DFT results

Be2Zn4S2TeSe3 [#5] / GGA-PBEsol / mean atomic volume: 20.2 Å³ per atom
CdBe2S2Se [#21] / GGA-PBEsol / hole conductivity effective mass (directional harmonic mean): 0.483 m₀ / polycrystalline shear modulus in the Voigt-Reuss-Hill approximation: 43.23 GPa / isotropic Young's modulus in the Voigt–Reuss–Hill (VRH) scheme: 111.1 GPa / Poisson's ratio (Voigt–Reuss–Hill average): 0.284 / longitudinal sound velocity v_l (polycrystalline): 5.610 km/s